Computed values

formula	space group	system	functional	remark	result
orthorhombic Mg1 S3 Zn2	Cmc2_1	(010) surface plane, outermost layer Mg1 S3 Zn2, subsurface Mg1 S3 Zn2, from the bulk band edges	r2SCAN	-	electron affinity 3.2 eV
orthorhombic Mg1 O3 Zn2	Imm2	(100) surface plane, outermost layer Mg1 O3 Zn2, subsurface Mg1 O3 Zn2, from the bulk band edges	HSE06	-	electron affinity 3.5 eV
orthorhombic Ge2 Y1	Cmmm	(110) surface plane, outermost layer a half-occupied layer of Ge, subsurface Ge and Ge	r2SCAN	-	tensile surface stress averaged over directions 0.8 N/m
GaTi8N4	I4/m	(110) surface, ending in half a plane of Ga over Ti	r2SCAN	-	tensile surface stress averaged over directions 3.2 N/m
β-CuSCN	P6_3mc	vacant copper site, in equilibrium with the host's decomposition products	r2SCAN with HSE06 band edges	further charges may be stable	formation energy with Fermi level in mid gap -0.80 eV
monoclinic Ge3 Na2 P3	C2/m	oxygen incorporated on the phosphorus sublattice, lattice site 4i, frac. coords [0.25, 0, 0.8]	r2SCAN with HSE06 band edges	-	transition level above valence band (+1/-1) 1.06 eV; transition level below conduction band (+1/-1) 0.66 eV
Ti0.75Fe2.25AlC	Pm-3m	random-alloy phase	r2SCAN	-	volume 12 Å³ per atom
Cs2YbCl4	I4/mmm	(001) surface, ending in Cl over Cs	r2SCAN+rVV10	The ionisation energy lies outside the usual range, so it may be wrong	surface energy 0.2 J/m²
monoclinic S7 Tb5	C2/m	(001) surface plane, outermost layer S, subsurface Tb	r2SCAN	-	mean surface energy 0.67 J/m²; mean tensile surface stress averaged over directions -0.8 N/m
Ag2BeSiSe4	I-4	Se vacancy, in the growth that favours it most	r2SCAN with HSE06 band edges	-	formation energy with Fermi level in mid gap 1.82 eV
monoclinic Ge1 P1	C2/m	-	r2SCAN+rVV10	-	layer thickness between outermost nuclei 4.90 Å; layer spacing in the crystal 6.60 Å; shortest contact between layers 3.42 Å
BaZn2Si2O7	Cmcm	Si vacancy	HSE06	-	transition level above valence band (-2/-4) 3.86 eV; transition level below conduction band (-2/-4) 1.41 eV
orthorhombic As1 O6 Y3	Cmc2_1	(010) surface plane, outermost layer As, subsurface 2 O, O and 2 Y	r2SCAN	-	outer atoms move out from slab middle (As) -0.22 Å
cubic Au3 Bi4 Nd3	I-43d	(211) surface plane, outermost layer Au, subsurface Bi, from the bulk band edges	r2SCAN+rVV10	4f levels left out	electron affinity 4.2 eV
orthorhombic Cr1 N1	Immm	(211) surface plane, outermost layer N, subsurface Cr	r2SCAN	-	surface energy 2.6 J/m²
monoclinic ZrO2	P2_1/c	defect pair of aluminum incorporated on the zirconium sublattice and aluminum incorporated on the zirconium sublattice	r2SCAN	-	binding energy (positive if they attract) (Al_Zr(0) + Al_Zr(0) → Al_Zr–Al_Zr(0)) 1.60 eV; binding energy (positive if they attract) (Al_Zr(-1) + Al_Zr(-1) → Al_Zr–Al_Zr(-2)) 0.03 eV
BiCuO2	P21/m	N on O's site, site 2e at 0.8 0.25 0.92, in the growth that favours it most	r2SCAN+rVV10 with HSE06 band edges	-	formation energy with Fermi level at valence band top (charge +1) 4.27 eV; formation energy with Fermi level at valence band top (charge 0) 3.79 eV; formation energy with Fermi level at valence band top (charge -1) 3.89 eV
brannerite-type MgV2O6	C2/m	interstitial H, in the growth that favours it most	r2SCAN with HSE06 band edges	-	formation energy with Fermi level in mid gap -0.14 eV
orthorhombic C1 Ca1 O5 Te1	Pbca	neutral vacant carbon site, in the carbon-rich limit	r2SCAN	-	formation energy 6.5 eV
CeRhAs	Pnma	(101) surface, ending in As over Rh	r2SCAN	-	outer atoms move out from slab middle (As) -0.16 Å
trigonal Ge1 O2	P3_121	tantalum hopping between interstitial positions, α-quartz, q=+5	r2SCAN	r2SCAN's barrier changed by +0.38 eV from the smaller supercell to the larger, so it may not be converged in the cell's size	migration barrier (in all three dimensions) 1.93 eV
tetragonal Cu1 Mg4 O5	I4/mmm	(101) surface plane, outermost layer a half-occupied layer of Cu, subsurface O	r2SCAN	-	moment within spheres of topmost atoms (Cu) 0.08 μB
Fe(Sn0.75Zr0.25)2	I4/mcm	random-alloy phase	r2SCAN	-	volume 19 Å³ per atom
monoclinic Bi1 O4 P1	P2_1/m	iron incorporated on the bismuth sublattice	r2SCAN with HSE06 band edges	-	zero phonon line (hole capture at charge -1) 2.73 eV; relaxation energy (hole capture at charge -1) 1.11 eV; mean phonon energy (hole capture at charge -1) 70 meV; classical barrier to nonradiative capture (hole capture at charge -1) 0.59 eV; emission peak if radiative (hole capture at charge -1) 1.62 eV; emission width at 300 K (hole capture at charge -1) 0.70 eV